First-principles data

Within r2SCAN, InSc$_2$Al$_4$N$_7$ (R3m, No. 160) (-1% biaxial strain in the (0001) plane) is found to have a strain normal to the (0001) plane of 0.472 %. Nb$_2$FeIr$_2$CoAl$_2$ (P$\bar{4}$m2, No. 115) was studied in r2SCAN, where its density of states within about 0.2 eV of the Fermi level equals 0.380 states/eV per atom, its spin polarisation near the Fermi level equals 92.10 % and its largest spin moment on one atom equals 1.574 μB.